monoclinic KRbCu2Cl3Br3 (space group Cm, No. 8) / PET-OMat-S (machine-learned potential) (remark: doubtful: the cell and its end members may not have kept one structure) / enthalpy of mixing ΔH_mix from the Cm end members Rb2Cu2Cl3Br3 and K2Cu2Cl3Br3 2.173 meV/atom